Computed values

| formula | case | functional | remark | quadrupole coupling C_Q of ¹⁷O [MHz] | field-gradient asymmetry η |
|---|---|---|---|---|---|
| amorphous InGaZnO4 (cooled at 3 K/ps) | O atom (bonded to 3 In and 1 Ga at 1.84 to 2.19 Å), defect-free, quenched sample 3 | r²SCAN | such values missed their lab check; a learned potential made the glass | 1.92 | 0.67 |